r2SCAN on HSE06 geometries predicts that Sn_Al in 2H-AlN (charge 0, spin 1/2, about Cs symmetry, nucleus: N with 4 Al at 1.89 to 1.90 Å, 3.49 Å from the atom with the most spin) (remark: this charge is never the stable one) has a ¹⁴N nuclear quadrupole coupling constant of -0.08 MHz and an atomic spin population (Voronoi partitioning) of 0.015 electrons.